Relaxed structures from a DFT study of the aqueous cleavage of the Si-O bond of Si(OSiH3)(CH3)2-OSiH3 (a cluster model of a low-k organosilicate) by F⁻ with NH4⁺; 3 further explicit waters, its parts already together

They can include metastable forms and fragments. Learned potentials proposed many of the starting structures.

The reactants' complex (2 C, 1 F, 22 H, 1 N, 5 O and 3 Si atoms, singlet), relaxed in B3LYP-D4 in a continuum of water:
34
pbc="F F F"
C -2.098 2.74 0.297
Si -1.336 1.135 -0.216
C -1.893 0.514 -1.864
O 0.319 1.277 -0.204
Si 1.554 1.985 -1.042
O -1.656 -0.036 0.916
Si -2.205 -0.203 2.467
F 2.065 -2.249 1.564
N -0.063 -2.393 0.041
O 1.457 0.207 2.299
O 1.392 -1.523 -2.251
O 3.496 -1.635 -0.505
H -3.195 2.648 0.367
H -1.713 3.067 1.277
H -1.868 3.525 -0.442
H -2.988 0.389 -1.877
H -1.429 -0.457 -2.098
H -1.62 1.226 -2.66
H 1.63 3.424 -0.69
H 1.327 1.851 -2.5
H 2.813 1.313 -0.656
H -1.671 -1.479 2.993
H -1.748 0.93 3.305
H -3.687 -0.245 2.463
H -0.519 -3.308 0.003
H -0.742 -1.68 0.344
H 0.761 -2.408 0.716
H 0.308 -2.139 -0.899
H 1.029 0.558 1.499
H 1.698 -0.724 2.055
H 2.217 -1.551 -1.702
H 1.544 -2.155 -2.97
H 2.991 -1.863 0.329
H 3.831 -0.737 -0.359

The products' complex (2 C, 1 F, 22 H, 1 N, 5 O and 3 Si atoms, singlet), relaxed in B3LYP-D4 in a continuum of water:
34
pbc="F F F"
C 0.89 -2.673 -0.006
Si 1.875 -1.248 -0.628
C 3.573 -1.626 -1.235
O 1.898 -0.056 0.512
Si 2.749 1.279 1.01
O -2.357 -0.104 0.011
Si -3.001 -1.449 -0.601
F 1.048 -0.589 -1.884
N -0.78 1.642 -1.179
O -0.623 0.051 2.026
O -3.563 2.078 0.915
O -0.904 2.814 1.564
H 1.407 -3.147 0.844
H 0.762 -3.428 -0.798
H -0.105 -2.349 0.335
H 4.063 -0.722 -1.633
H 4.192 -2.021 -0.413
H 3.537 -2.383 -2.034
H 2.322 1.585 2.392
H 2.441 2.421 0.117
H 4.201 0.988 0.971
H -4.46 -1.304 -0.899
H -2.35 -1.861 -1.884
H -2.877 -2.618 0.324
H -1.438 0.876 -0.789
H -1.253 2.195 -1.9
H -0.535 2.253 -0.383
H 0.062 1.214 -1.577
H 0.239 -0.123 1.612
H -1.283 -0.085 1.285
H -3.19 1.222 0.55
H -3.979 2.515 0.158
H -0.697 1.894 1.848
H -1.866 2.757 1.368

An intermediate (2 C, 1 F, 22 H, 1 N, 5 O and 3 Si atoms, singlet), relaxed in B3LYP-D4 in a continuum of water:
34
pbc="F F F"
C -2.617 -0.967 -1.233
Si -1.001 -0.231 -0.627
C 0.25 0.486 -1.826
O -0.559 -0.533 0.996
Si -0.335 -1.941 1.822
O -1.644 1.371 -0.144
Si -2.648 1.704 1.108
F -0.211 -1.955 -0.949
N 2.464 -2.031 -0.979
O 0.246 3.36 -0.002
O 3.394 0.075 0.623
O 1.307 1.429 1.727
H -3.42 -0.222 -1.329
H -2.959 -1.752 -0.538
H -2.469 -1.45 -2.212
H 0.473 -0.211 -2.647
H -0.103 1.435 -2.255
H 1.197 0.695 -1.301
H -0.415 -1.591 3.263
H 1 -2.54 1.579
H -1.39 -2.939 1.525
H -3.497 2.87 0.747
H -1.897 2.059 2.341
H -3.54 0.558 1.425
H 2.816 -1.917 -1.935
H 2.807 -1.234 -0.386
H 1.413 -2.042 -0.99
H 2.818 -2.915 -0.601
H 0.742 3.467 -0.828
H -0.437 2.672 -0.2
H 3.912 0.707 0.101
H 2.652 0.61 1.012
H 0.591 0.779 1.555
H 1.061 2.194 1.159
